{"formula": "gas-phase reaction ZrCl3 → ZrCl2 + Cl", "xc": "a collision-limit estimate on CCSD(T)//PBE0-D3(BJ) with Lindemann falloff", "remark": "not checked against measurements; a ground state's spin is unsure", "log10 of an upper bound on the rate constant in s⁻¹ (300 °C, in 100 Pa of N2)": -32.1}
{"formula": "gas-phase reaction Ta(CH3O)5 → Ta(CH3O)4 + CH3O", "xc": "a collision-limit estimate on CCSD(T)//PBE0-D3(BJ) with Lindemann falloff", "remark": "not checked against measurements", "log10 of an upper bound on the rate constant in s⁻¹ (300 °C, in 100 Pa of N2)": -20.5}
{"formula": "the gas-phase reaction Al(CH2CHCH2)Cl2 → AlHCl2 + CH2CCH2", "xc": "transition-state theory on ωB97M(2)//PBE0-D3(BJ) with Lindemann falloff", "remark": "the same calculation in ωB97M-V missed its lab check on main-group rates; a bond opens before this saddle, over an unknown barrier", "log10 of an upper bound on the rate constant in s⁻¹ (300 °C, in 100 Pa of N2)": -5.3}
{"formula": "gas-phase reaction Al(CH3O)Cl2 → AlCl2 + CH3O", "xc": "a collision-limit estimate on CCSD(T)//PBE0-D3(BJ) with Lindemann falloff", "remark": "not checked against measurements", "log10 of an upper bound on the rate constant in s⁻¹ (300 °C, in 100 Pa of N2)": -25.0}
{"formula": "gas-phase reaction Al(Me-amd)I2 → AlI2 + Me-amd", "case": "Me-amd: N,N'-dimethylacetamidinate", "xc": "a collision-limit estimate on CCSD(T)//PBE0-D3(BJ) with Lindemann falloff", "remark": "not checked against measurements; the program warned about an electronic state", "log10 of an upper bound on the rate constant in s⁻¹ (300 °C, in 100 Pa of N2)": -27.6}
{"formula": "the gas-phase reaction Ru(acac)3 → Ru(acac)2 + acac", "case": "acac: acetylacetonate", "xc": "a collision-limit estimate on PBE0-D3(BJ) with Lindemann falloff", "remark": "not checked against measurements", "log10 of an upper bound on the rate constant in s⁻¹ (300 °C, in 100 Pa of N2)": -6.1}
{"formula": "gas-phase reaction WH2Cp2 → WH2Cp + Cp", "xc": "a collision-limit estimate on ωB97M(2)//PBE0-D3(BJ) with Lindemann falloff", "remark": "not checked against measurements; far from the other functionals; a ground state's spin is unsure; the products need a change of spin", "log10 of an upper bound on the rate constant in s⁻¹ (300 °C, in 100 Pa of N2)": -30.5}
{"formula": "gas-phase reaction Al(CH3CH(CH2)CH3)2Br → Al(CH3CH(CH2)CH3)2 + Br", "xc": "a collision-limit estimate on r²SCAN-D4//PBE0-D3(BJ) with Lindemann falloff", "remark": "not checked against measurements", "log10 of an upper bound on the rate constant in s⁻¹ (300 °C, in 100 Pa of N2)": -23.4}
{"formula": "gas-phase reaction CH3CHNH → CH2CHNH + H", "xc": "a collision-limit estimate on r²SCAN-D4//PBE0-D3(BJ) with Lindemann falloff", "remark": "not checked against measurements", "log10 of an upper bound on the rate constant in s⁻¹ (300 °C, in 100 Pa of N2)": -16.2}
{"formula": "gas-phase reaction (CH3)3CNH2 → CH3C(CH3)CH3 + NH2", "xc": "a collision-limit estimate on ωB97M-V//PBE0-D3(BJ) with Lindemann falloff", "remark": "not checked against measurements", "log10 of an upper bound on the rate constant in s⁻¹ (300 °C, in 100 Pa of N2)": -12.9}
{"formula": "the gas-phase reaction CO2 → CO + O", "xc": "a collision-limit estimate on CCSD(T)//PBE0-D3(BJ) with Lindemann falloff", "remark": "not checked against measurements; the products need a change of spin", "log10 of an upper bound on the rate constant in s⁻¹ (300 °C, in 100 Pa of N2)": -36.4}
{"formula": "the gas-phase reaction CH2CHCHCH2 → CH2CHCCH2 + H", "xc": "a collision-limit estimate on CCSD(T)//PBE0-D3(BJ) with Lindemann falloff", "remark": "not checked against measurements", "log10 of an upper bound on the rate constant in s⁻¹ (300 °C, in 100 Pa of N2)": -21.1}